At the PET-OMat-S (machine-learned potential) level, cubic CdScPdNi (F-43m, no. 216) shows a compression modulus of 115 GPa.